DFT results

Calculations on Ir2RhPt (space group I-4m2) with r2SCAN-L yield a near-Fermi-level density of states (DOS, window half-width ≈ 0.2 eV) of 1.097 states/eV per atom and a Fermi velocity averaged over the Fermi surface of 4.591 10⁵ m/s. With HSEsol+SOC, we obtain for HfIr2Zn (space group P4/mmm) a near-Fermi-level density of states (DOS, window half-width ≈ 0.2 eV) of 0.118 states/eV per atom. Calculations on C49 titanium disilicide (ε_biax = -2% in the (100) plane) with GGA-PBEsol yield a near-Fermi-level density of states (DOS, window half-width ≈ 0.2 eV) of 0.262 states/eV per atom, a strain energy of 9.610 meV per atom and a mean in-plane stress σ∥ (positive = tensile) of -5.714 GPa. With WC, we obtain for the Hf-Ti-Nb-Zn compound HfTiNbZn (space group P4mm) a near-Fermi-level density of states (DOS, window half-width ≈ 0.2 eV) of 1.131 states/eV per atom and a Fermi velocity averaged over the Fermi surface of 3.205 10⁵ m/s.